Relaxed structures from a DFT study of Hf on Si's site near the interface of monoclinic HfO2(001) on amorphous SiO2

They can include metastable forms and reference structures, such as a clean host or a free molecule. Learned potentials proposed many of the starting structures, and made any amorphous part.

A periodic cell (Hf51O178Si38, charge -2), relaxed in r2SCAN:
267
Lattice="11.4649 0 0 0.1224 11.5557 0 0 0 26.6217" pbc="T T T"
O 2.865 8.545 0.022
O 10.28 1.988 0.128
O 7.916 8.842 0.139
O 1.127 6.69 0.166
O 6.07 4.052 0.29
O 7.541 0.415 0.444
O 9.607 5.303 0.509
O 0.553 9.22 0.55
O 3.821 11.193 0.457
O 2.742 2.32 0.632
O 5.465 7.019 0.686
Hf 5.818 11.376 0.716
Hf 3.558 6.742 0.898
Hf 9.99 9.028 0.999
Hf 0.76 2.239 1.117
Hf 7.675 4.464 1.219
Hf 4.588 3.103 1.345
Hf 9.126 0.819 1.418
Hf 2.404 10.097 1.448
Hf 0.103 5.559 1.565
O 1.159 0.302 1.673
Hf 6.81 7.966 1.692
O 3.607 4.896 1.781
O 8.276 2.715 1.868
O 10.585 7.327 1.988
O 5.917 9.748 1.955
O 5.457 1.421 2.334
O 7.728 6.153 2.439
O 10.104 10.685 2.412
O 0.894 3.768 2.508
O 3.3 8.294 2.535
O 10.807 1.731 2.723
O 8.596 8.656 2.742
O 6.28 4.034 2.83
O 1.626 6.261 2.816
O 3.761 10.89 2.954
O 10.301 5.094 3.232
O 8.061 0.529 3.255
O 3.561 2.847 3.274
O 1.232 9.724 3.251
O 5.855 7.543 3.477
Hf 0.345 11.534 3.604
Hf 7.112 2.306 3.679
Hf 2.602 4.612 3.676
Hf 9.482 6.95 3.705
Hf 4.809 9.337 3.762
Hf 3.949 1.02 4.04
Hf 10.851 3.327 4.124
Hf 1.766 7.936 4.081
Hf 8.647 10.299 4.095
Hf 6.297 5.672 4.165
O 1.907 0.801 4.406
O 8.842 3.002 4.519
O 4.302 5.38 4.489
O 11.213 7.557 4.547
O 6.644 9.988 4.499
O 5.846 1.298 5.04
O 10.54 10.549 5.034
O 1.29 3.619 5.087
O 8.203 5.909 5.112
O 3.63 8.23 5.16
O 11.128 1.464 5.338
O 6.584 3.764 5.388
O 2.043 6.062 5.409
O 8.939 8.373 5.384
O 4.382 10.703 5.415
O 3.576 2.012 5.932
O 1.356 8.96 5.911
O 8.274 11.305 5.925
O 10.486 4.37 5.953
O 5.942 6.587 6.059
Hf 1.569 1.73 6.277
Hf 8.472 4.037 6.336
Hf 10.847 8.612 6.323
Hf 6.275 10.943 6.311
Hf 3.908 6.344 6.365
Hf 9.902 0.409 6.696
Hf 5.304 2.729 6.71
Hf 3.095 9.636 6.74
Hf 0.758 5.052 6.765
Hf 7.69 7.33 6.783
O 2.119 11.43 7.039
O 8.966 2.225 7.138
O 4.348 4.515 7.135
O 6.722 9.114 7.127
O 11.301 6.844 7.223
O 10.875 10.268 7.641
O 6.204 1.039 7.669
O 1.642 3.35 7.708
O 8.572 5.642 7.772
O 3.999 7.946 7.773
O 0.091 1.285 7.952
O 7.001 3.617 7.987
O 2.434 5.914 8.037
O 9.344 8.184 8.041
O 4.779 10.503 7.966
O 8.824 0.072 8.529
O 1.996 9.289 8.512
O 4.274 2.421 8.553
O 11.147 4.703 8.626
O 6.662 7.022 8.69
Hf 7.904 1.869 8.902
Hf 5.668 8.792 8.949
Hf 1.083 11.105 8.868
Hf 3.318 4.201 8.966
Hf 10.228 6.508 9.061
Hf 4.708 0.586 9.288
Hf 9.378 9.823 9.347
Hf 0.16 2.89 9.368
Hf 7.113 5.188 9.429
Hf 2.496 7.543 9.441
O 2.707 0.232 9.676
O 7.396 9.516 9.744
O 9.635 2.448 9.864
O 5.09 4.897 9.852
O 0.526 7.11 9.912
O 11.257 10.113 10.204
O 6.595 0.813 10.259
O 2.032 3.153 10.305
O 8.978 5.383 10.427
O 4.421 7.724 10.399
O 0.459 0.979 10.545
O 7.309 3.295 10.528
O 5.145 10.216 10.535
O 2.815 5.598 10.631
O 9.691 7.912 10.744
O 4.323 1.6 11.084
O 2.11 8.843 11.109
O 8.973 10.938 11.149
O 11.26 3.85 11.269
Hf 2.318 1.199 11.522
O 6.72 6.103 11.532
Hf 9.214 3.613 11.582
Hf 4.715 5.906 11.613
Hf 7.065 10.435 11.613
Hf 0.121 8.245 11.701
Hf 6.146 2.171 11.792
Hf 10.756 11.522 11.824
Hf 3.848 9.46 11.903
Hf 1.565 4.572 12.019
Hf 8.429 7.001 12.358
O 7.539 8.735 12.389
O 3.04 11.144 12.379
O 5.023 3.838 12.491
O 1.467 6.887 12.58
O 11.031 9.831 12.721
O 9.653 1.637 12.803
O 7.223 0.643 12.899
O 2.549 2.87 12.851
O 4.011 7.726 13.026
O 0.703 0.659 13.146
O 7.608 3.06 13.064
O 9.375 4.908 13.112
O 5.47 10.481 13.113
O 10.495 7.058 13.177
O 3.298 5.392 13.271
Si 4.009 3.082 13.532
O 4.787 1.578 13.624
Si 8.261 1.693 13.642
Si 2.724 6.881 13.59
O 0.509 4.774 13.669
Si 10.614 5.57 13.934
Si 5.04 0.032 14.249
O 1.618 9.822 14.275
O 8.092 6.906 14.366
Si 0.843 11.286 14.455
O 3.89 3.509 15.047
O 10.799 11.029 15.05
O 2.306 7.394 15.082
O 3.945 11.018 15.115
O 8.222 1.674 15.272
O 6.144 0.245 15.406
O 10.45 5.395 15.548
Si 1.611 8.789 15.536
O 8.954 9.121 15.55
O 1.529 0.413 15.714
Si 8.242 7.655 15.759
O 11.519 8.632 15.931
Si 10.354 9.775 15.985
Si 6.907 1.396 16.223
Si 2.9 11.12 16.321
O 6.014 2.753 16.425
O 6.788 7.837 16.428
Si 4.616 3.594 16.468
O 4.782 5.176 16.748
O 2.424 9.598 16.703
O 9.056 6.909 16.985
Si 10.285 5.867 17.076
O 3.549 2.984 17.509
O 10.254 10.337 17.483
O 3.41 0.325 17.591
O 0.169 6.6 17.601
O 4.585 7.736 17.639
O 7.242 0.806 17.692
Si 6.099 8.336 17.781
O 6.356 9.923 17.838
Si 4.222 6.171 17.903
O 2.643 6.02 18.108
O 10.054 4.687 18.213
Si 3.109 1.712 18.384
O 1.535 1.751 18.724
Si 7.068 11.101 18.692
Si 1.232 6.38 18.787
Si 10.096 10.592 19.053
O 5.003 5.678 19.228
O 6.634 7.745 19.209
O 10.785 0.375 19.438
O 8.5 10.703 19.358
O 4.039 1.773 19.688
Si 10.745 4.39 19.684
O 0.71 5.156 19.706
O 1.36 7.706 19.682
O 5.989 11.406 19.845
Si 0.413 1.481 19.866
O 10.767 9.373 19.885
O 11.022 2.838 20.01
Si 6.144 6.456 20.061
O 7.415 5.505 20.292
O 1.82 10.146 20.435
Si 0.737 8.933 20.509
Si 4.867 0.802 20.678
O 9.836 4.932 20.909
O 1.217 1.011 21.214
O 5.883 1.698 21.54
Si 8.356 5.043 21.525
O 5.444 6.806 21.489
O 3.842 11.513 21.468
Si 2.243 11.241 21.573
O 5.287 4.183 21.939
O 7.82 3.587 22.047
O 0.533 8.548 22.066
Si 6.33 3.007 22.359
Si 5.017 5.659 22.563
O 8.271 6.183 22.689
O 1.82 10.606 23.021
O 3.509 5.742 23.071
Si 0.772 9.39 23.438
O 6.233 2.569 23.914
O 5.971 5.797 23.858
O 10.851 10.004 23.942
Si 7.363 6.572 24.001
O 3.852 1.163 24.116
O 1.614 4.558 24.254
O 7.081 8.129 24.261
O 9.872 0.811 24.361
O 10.837 3.184 24.388
Si 3.142 5.014 24.495
O 8.324 10.31 24.485
O 1.27 8.369 24.577
Si 4.855 2.292 24.722
O 4.036 3.688 24.731
O 10.735 5.678 24.742
Si 9.793 10.826 24.834
Si 0.226 4.416 25.017
Si 10.791 1.808 25.201
O 8.119 5.99 25.307
Si 7.283 9.375 25.301
O 0.857 1.406 25.57
O 3.406 5.984 25.709
O 5.972 10.184 25.697
Hf 2.783 0.797 25.772
Si 9.654 6.256 25.79
O 10.059 7.78 25.993
Si 1.339 8.179 26.183
O 5.058 1.731 26.255
O 10.006 10.788 26.44
O 0.484 4.116 26.612

A periodic cell (Hf51O178Si38, charge -1, net moment 1 μB), relaxed in r2SCAN:
267
Lattice="11.4649 0 0 0.1224 11.5557 0 0 0 26.6217" pbc="T T T"
O 2.864 8.561 0.033
O 10.292 1.976 0.131
O 7.921 8.837 0.139
O 1.135 6.696 0.178
O 6.077 4.032 0.286
O 3.776 11.159 0.413
O 7.521 0.389 0.468
O 9.615 5.303 0.512
O 0.566 9.244 0.545
O 2.741 2.306 0.622
O 5.463 7.005 0.689
Hf 5.791 11.365 0.713
Hf 3.554 6.736 0.888
Hf 9.988 9.024 0.997
Hf 0.76 2.225 1.119
Hf 7.68 4.459 1.214
Hf 4.588 3.101 1.338
Hf 9.12 0.809 1.412
Hf 2.413 10.07 1.489
Hf 0.105 5.554 1.564
O 1.165 0.283 1.688
Hf 6.809 7.96 1.686
O 3.604 4.891 1.772
O 8.279 2.708 1.863
O 10.598 7.332 1.993
O 5.905 9.736 1.95
O 5.445 1.414 2.326
O 7.729 6.148 2.438
O 10.102 10.682 2.414
O 0.893 3.755 2.504
O 3.29 8.298 2.538
O 10.815 1.722 2.724
O 8.595 8.652 2.74
O 6.28 4.028 2.826
O 1.629 6.252 2.824
O 3.772 10.886 2.942
O 10.304 5.091 3.229
O 8.063 0.526 3.257
O 3.556 2.841 3.264
O 1.229 9.714 3.265
O 5.855 7.537 3.477
Hf 0.339 11.53 3.611
Hf 7.115 2.301 3.676
Hf 2.604 4.604 3.676
Hf 9.483 6.947 3.701
Hf 4.816 9.328 3.767
Hf 3.95 1.02 4.036
Hf 10.851 3.324 4.121
Hf 1.762 7.922 4.094
Hf 8.648 10.295 4.093
Hf 6.297 5.665 4.161
O 1.909 0.792 4.405
O 8.842 2.998 4.516
O 4.302 5.372 4.49
O 6.645 9.983 4.498
O 11.212 7.545 4.557
O 5.845 1.295 5.035
O 10.539 10.541 5.037
O 1.291 3.615 5.085
O 8.202 5.907 5.11
O 3.628 8.225 5.16
O 11.129 1.457 5.337
O 6.585 3.76 5.39
O 2.046 6.058 5.417
O 8.939 8.367 5.385
O 4.381 10.697 5.411
O 3.576 2.014 5.926
O 10.487 4.369 5.949
O 1.355 8.954 5.917
O 8.273 11.303 5.922
O 5.944 6.585 6.058
Hf 1.57 1.724 6.275
Hf 8.475 4.035 6.333
Hf 10.846 8.607 6.328
Hf 6.275 10.94 6.31
Hf 3.912 6.339 6.369
Hf 9.9 0.403 6.694
Hf 5.302 2.725 6.707
Hf 3.094 9.632 6.742
Hf 0.758 5.047 6.765
Hf 7.692 7.327 6.782
O 2.121 11.427 7.042
O 8.97 2.225 7.142
O 4.356 4.514 7.141
O 6.722 9.111 7.128
O 11.305 6.841 7.232
O 10.873 10.266 7.642
O 6.205 1.039 7.666
O 1.643 3.345 7.707
O 8.571 5.639 7.769
O 3.998 7.943 7.774
O 0.092 1.28 7.952
O 7.011 3.614 7.995
O 2.437 5.907 8.044
O 9.347 8.18 8.043
O 4.779 10.501 7.964
O 8.813 0.064 8.521
O 1.993 9.283 8.514
O 4.273 2.417 8.55
O 11.142 4.694 8.622
O 6.66 7.016 8.693
Hf 7.908 1.861 8.898
Hf 1.082 11.101 8.87
Hf 3.316 4.196 8.967
Hf 5.665 8.793 8.951
Hf 10.229 6.504 9.062
Hf 4.703 0.584 9.288
Hf 0.157 2.884 9.363
Hf 7.1 5.188 9.423
Hf 2.494 7.541 9.447
Hf 9.374 9.82 9.35
O 2.704 0.232 9.676
O 7.392 9.512 9.748
O 9.635 2.426 9.876
O 5.092 4.882 9.862
O 0.526 7.092 9.921
O 11.253 10.111 10.203
O 6.59 0.821 10.259
O 2.019 3.158 10.303
O 8.958 5.371 10.407
O 4.424 7.717 10.4
O 0.456 0.978 10.544
O 7.328 3.281 10.534
O 5.139 10.215 10.533
O 2.824 5.587 10.639
O 9.686 7.902 10.741
O 4.316 1.605 11.081
O 2.11 8.838 11.111
O 8.968 10.944 11.145
O 11.253 3.865 11.26
Hf 2.311 1.197 11.525
O 6.714 6.11 11.537
Hf 9.215 3.623 11.585
Hf 4.711 5.911 11.626
Hf 7.061 10.443 11.613
Hf 0.116 8.242 11.705
Hf 6.132 2.182 11.791
Hf 10.752 11.522 11.827
Hf 3.847 9.461 11.907
Hf 1.558 4.577 12.026
Hf 8.418 7.017 12.377
O 7.539 8.75 12.399
O 3.035 11.144 12.374
O 5.009 3.841 12.49
O 1.466 6.877 12.577
O 11.019 9.828 12.716
O 9.647 1.647 12.794
O 2.538 2.878 12.847
O 7.213 0.66 12.885
O 7.611 3.067 13.044
O 4.011 7.716 13.019
O 0.702 0.66 13.141
O 9.366 4.92 13.105
O 5.465 10.492 13.106
O 10.492 7.062 13.176
O 3.292 5.39 13.275
Si 3.997 3.087 13.541
O 4.777 1.583 13.619
Si 8.257 1.702 13.638
Si 2.72 6.881 13.594
O 0.492 4.772 13.662
Si 10.604 5.577 13.94
Si 5.036 0.037 14.252
O 1.616 9.828 14.27
O 8.093 6.917 14.372
Si 0.845 11.295 14.459
O 10.797 11.037 15.041
O 3.88 3.511 15.053
O 2.302 7.403 15.078
O 3.942 11.022 15.112
O 8.217 1.686 15.264
O 6.148 0.253 15.396
O 10.441 5.401 15.548
Si 1.608 8.799 15.537
O 8.954 9.131 15.548
O 1.532 0.422 15.712
Si 8.243 7.668 15.77
O 11.516 8.641 15.926
Si 10.353 9.787 15.985
Si 6.904 1.403 16.223
Si 2.901 11.128 16.326
O 6.01 2.758 16.416
O 6.787 7.848 16.428
Si 4.613 3.599 16.474
O 4.783 5.182 16.746
O 2.421 9.606 16.702
O 9.059 6.919 16.988
Si 10.285 5.874 17.081
O 3.55 2.991 17.518
O 10.261 10.352 17.48
O 3.416 0.333 17.59
O 0.172 6.606 17.596
O 4.583 7.744 17.635
O 7.241 0.812 17.689
Si 6.095 8.348 17.782
O 6.348 9.935 17.835
Si 4.224 6.178 17.902
O 2.645 6.026 18.102
O 10.055 4.692 18.213
Si 3.111 1.717 18.393
O 1.538 1.748 18.729
Si 7.067 11.106 18.692
Si 1.236 6.382 18.784
Si 10.096 10.596 19.053
O 5.006 5.688 19.227
O 6.633 7.758 19.208
O 10.784 0.378 19.447
O 8.5 10.704 19.351
O 4.042 1.775 19.697
Si 10.751 4.393 19.682
O 0.717 5.156 19.699
O 1.361 7.707 19.683
O 5.993 11.413 19.849
Si 0.413 1.483 19.871
O 10.767 9.373 19.88
O 11.025 2.841 20.011
Si 6.149 6.466 20.058
O 7.422 5.519 20.289
O 1.82 10.146 20.441
Si 0.736 8.934 20.505
Si 4.869 0.803 20.685
O 9.846 4.942 20.907
O 1.217 1.013 21.22
Si 8.365 5.048 21.517
O 5.452 6.811 21.49
O 3.843 11.513 21.475
O 5.883 1.693 21.557
Si 2.243 11.243 21.573
O 5.296 4.184 21.937
O 7.832 3.589 22.031
O 0.528 8.551 22.066
Si 6.344 3.011 22.351
Si 5.025 5.66 22.557
O 8.278 6.179 22.692
O 1.82 10.61 23.028
O 3.515 5.734 23.065
Si 0.772 9.391 23.432
O 6.259 2.595 23.917
O 5.973 5.797 23.86
Si 7.368 6.567 23.998
O 10.856 10.004 23.956
O 3.86 1.22 24.091
O 1.629 4.543 24.264
O 7.085 8.124 24.265
O 9.868 0.81 24.365
O 10.843 3.182 24.391
Si 3.152 5.023 24.494
O 8.319 10.312 24.489
O 1.28 8.384 24.583
Si 4.883 2.322 24.718
O 10.752 5.678 24.75
O 4.059 3.712 24.778
Si 9.789 10.825 24.834
Si 0.237 4.41 25.019
Si 10.796 1.803 25.197
O 8.126 5.989 25.31
Si 7.282 9.369 25.3
O 0.864 1.399 25.567
Hf 2.803 0.825 25.734
O 3.399 6.016 25.695
O 5.968 10.173 25.703
Si 9.661 6.253 25.788
O 10.073 7.777 25.999
O 5.048 1.713 26.243
Si 1.34 8.182 26.185
O 9.998 10.788 26.444
O 0.491 4.107 26.617

A periodic cell (Hf51O178Si38), relaxed in r2SCAN:
267
Lattice="11.4649 0 0 0.1224 11.5557 0 0 0 26.6217" pbc="T T T"
O 0.489 4.075 0.028
O 2.832 8.583 0.05
O 3.47 11.133 0.035
O 10.583 1.766 0.078
O 7.893 8.844 0.092
O 1.1 6.688 0.157
O 6.048 4.126 0.286
O 9.615 5.311 0.538
O 0.561 9.309 0.528
O 7.467 0.236 0.617
O 2.799 2.474 0.729
O 5.467 7.044 0.673
Hf 5.679 11.449 0.707
Hf 3.577 6.757 0.917
Hf 9.952 9.033 0.972
Hf 0.937 2.244 1.186
Hf 7.663 4.492 1.206
Hf 9.15 0.828 1.387
Hf 4.584 3.151 1.375
Hf 0.096 5.552 1.585
Hf 2.41 10.081 1.569
O 1.198 0.28 1.745
Hf 6.805 7.994 1.677
O 8.297 2.702 1.759
O 3.649 4.968 1.842
O 5.84 9.737 1.883
O 10.596 7.358 1.973
O 5.452 1.438 2.345
O 7.73 6.186 2.436
O 10.124 10.699 2.363
O 0.916 3.777 2.55
O 3.287 8.343 2.548
O 10.823 1.742 2.733
O 8.594 8.69 2.708
O 6.334 4.048 2.832
O 1.626 6.287 2.818
O 3.844 10.971 2.779
O 10.316 5.12 3.239
O 8.146 0.579 3.268
O 3.607 2.903 3.336
O 1.242 9.734 3.283
O 5.859 7.578 3.477
Hf 0.211 0.018 3.628
Hf 7.137 2.313 3.672
Hf 2.614 4.652 3.713
Hf 9.48 6.975 3.693
Hf 4.828 9.356 3.743
Hf 3.97 1.061 4.04
Hf 10.862 3.339 4.135
Hf 1.76 7.931 4.122
Hf 8.659 10.324 4.08
Hf 6.312 5.69 4.168
O 1.931 0.812 4.393
O 8.85 3.041 4.493
O 4.321 5.414 4.505
O 6.648 10.034 4.451
O 11.211 7.568 4.55
O 5.869 1.322 5.028
O 10.54 10.561 5.025
O 1.306 3.636 5.11
O 8.215 5.934 5.106
O 3.64 8.256 5.154
O 11.145 1.473 5.337
O 4.369 10.73 5.348
O 6.595 3.787 5.39
O 2.056 6.083 5.416
O 8.938 8.394 5.365
O 3.596 2.011 5.943
O 1.355 8.962 5.927
O 8.275 11.307 5.918
O 10.495 4.377 5.958
O 5.958 6.607 6.06
Hf 1.585 1.743 6.285
Hf 8.481 4.058 6.336
Hf 10.842 8.622 6.332
Hf 6.276 10.967 6.292
Hf 3.929 6.362 6.381
Hf 9.902 0.42 6.697
Hf 5.317 2.753 6.715
Hf 3.1 9.654 6.738
Hf 0.765 5.06 6.781
Hf 7.701 7.352 6.782
O 2.119 11.439 7.03
O 8.965 2.237 7.126
O 4.362 4.534 7.144
O 6.719 9.134 7.105
O 11.305 6.855 7.226
O 10.876 10.281 7.635
O 6.212 1.052 7.657
O 1.654 3.354 7.719
O 8.574 5.657 7.765
O 4.004 7.964 7.77
O 4.778 10.526 7.933
O 0.096 1.296 7.951
O 7.018 3.631 7.995
O 2.443 5.924 8.046
O 9.35 8.198 8.037
O 8.822 0.083 8.518
O 2.006 9.302 8.512
O 4.293 2.442 8.56
O 11.152 4.709 8.625
O 6.667 7.039 8.689
Hf 7.912 1.877 8.899
Hf 5.667 8.812 8.94
Hf 1.085 11.115 8.871
Hf 3.321 4.213 8.978
Hf 10.23 6.517 9.066
Hf 4.706 0.6 9.283
Hf 0.163 2.896 9.371
Hf 7.103 5.208 9.427
Hf 9.378 9.838 9.351
Hf 2.495 7.557 9.451
O 2.706 0.257 9.664
O 7.394 9.531 9.737
O 9.638 2.442 9.868
O 5.096 4.901 9.865
O 0.528 7.106 9.919
O 11.257 10.125 10.2
O 6.595 0.838 10.253
O 2.026 3.174 10.311
O 8.963 5.379 10.4
O 4.43 7.735 10.396
O 0.461 0.991 10.548
O 7.33 3.296 10.535
O 5.138 10.233 10.517
O 2.828 5.601 10.646
O 9.688 7.91 10.744
O 4.321 1.61 11.083
O 2.109 8.841 11.114
O 8.971 10.954 11.143
O 11.255 3.874 11.264
Hf 2.317 1.208 11.528
O 6.719 6.123 11.536
Hf 9.216 3.632 11.584
Hf 4.715 5.924 11.632
Hf 7.062 10.456 11.607
Hf 0.116 8.246 11.711
Hf 6.134 2.195 11.791
Hf 10.758 11.531 11.829
Hf 3.852 9.466 11.899
Hf 1.558 4.587 12.036
Hf 8.417 7.032 12.386
O 7.538 8.765 12.397
O 3.027 11.144 12.363
O 5.011 3.851 12.497
O 1.465 6.879 12.582
O 11.023 9.834 12.716
O 9.648 1.652 12.791
O 7.211 0.666 12.881
O 2.541 2.885 12.855
O 7.614 3.073 13.047
O 4.01 7.719 13.013
O 9.357 4.937 13.097
O 5.457 10.499 13.099
O 0.7 0.666 13.153
O 10.49 7.072 13.193
O 3.294 5.393 13.285
Si 3.999 3.097 13.549
O 4.784 1.593 13.622
Si 8.258 1.704 13.636
Si 2.721 6.885 13.597
O 0.486 4.779 13.67
Si 10.594 5.578 13.945
Si 5.035 0.043 14.248
O 1.614 9.833 14.28
O 8.085 6.929 14.382
Si 0.84 11.297 14.467
O 10.792 11.031 15.049
O 3.88 3.506 15.068
O 2.308 7.405 15.082
O 3.936 11.047 15.115
O 8.219 1.676 15.263
O 6.154 0.234 15.392
Si 1.611 8.799 15.541
O 10.406 5.368 15.55
O 8.95 9.129 15.579
O 1.519 0.419 15.732
Si 8.237 7.665 15.786
O 11.522 8.636 15.943
Si 10.357 9.78 15.993
Si 6.91 1.382 16.219
Si 2.897 11.127 16.329
O 6.011 2.732 16.427
Si 4.621 3.58 16.484
O 6.783 7.842 16.452
O 2.43 9.602 16.707
O 4.805 5.157 16.772
O 9.057 6.909 17.001
Si 10.267 5.845 17.083
O 3.562 2.974 17.54
O 10.28 10.349 17.493
O 3.4 0.319 17.613
O 0.177 6.552 17.575
O 7.244 0.786 17.688
O 4.574 7.715 17.662
Si 6.083 8.328 17.804
Si 4.229 6.145 17.923
O 6.316 9.919 17.869
O 2.649 5.966 18.116
O 10.029 4.683 18.241
Si 3.106 1.705 18.405
Si 7.062 11.091 18.696
O 1.534 1.741 18.764
Si 1.232 6.333 18.765
Si 10.087 10.586 19.057
O 6.626 7.741 19.231
O 5.002 5.666 19.259
O 8.494 10.68 19.358
O 10.776 0.361 19.477
O 1.365 7.683 19.64
O 4.011 1.746 19.735
Si 10.721 4.387 19.712
O 0.689 5.15 19.723
Si 0.392 1.48 19.882
O 10.768 9.365 19.896
O 6.005 11.422 19.871
O 11.012 2.833 20.046
Si 6.141 6.453 20.085
O 7.41 5.507 20.34
Si 0.735 8.888 20.466
O 1.838 10.093 20.459
Si 4.884 0.805 20.703
O 9.823 4.916 20.953
O 1.199 0.965 21.242
O 5.44 6.806 21.516
Si 2.258 11.224 21.522
O 3.851 11.495 21.523
O 5.861 1.684 21.616
Si 8.345 5.044 21.575
O 5.25 4.168 21.957
O 0.566 8.496 22.04
O 7.791 3.597 22.113
Si 6.3 3.015 22.415
Si 5.011 5.651 22.576
O 8.27 6.189 22.743
O 3.513 5.756 23.103
O 1.889 10.561 23.074
Si 0.694 9.322 23.401
O 10.79 9.986 23.839
O 5.967 5.751 23.878
O 6.181 2.599 23.976
Si 7.332 6.571 24.036
O 3.879 1.197 24.154
O 9.85 0.778 24.317
O 1.6 4.684 24.297
O 6.983 8.123 24.275
O 11.108 3.006 24.388
O 8.235 10.304 24.423
Si 3.141 5.053 24.534
O 1.303 8.492 24.622
O 10.638 5.516 24.746
O 3.962 3.685 24.813
Si 9.71 10.795 24.759
Si 4.844 2.345 24.854
Hf 2.789 11.52 24.911
Si 10.97 1.597 25.121
Si 0.246 4.354 25.052
O 0.988 0.886 25.217
Si 7.202 9.388 25.287
O 8.086 6.031 25.368
O 3.426 6.041 25.729
O 5.89 10.228 25.67
Si 9.647 6.23 25.798
O 10.111 7.752 25.963
Si 1.306 8.181 26.231
O 5.157 1.751 26.325
O 9.952 10.732 26.354
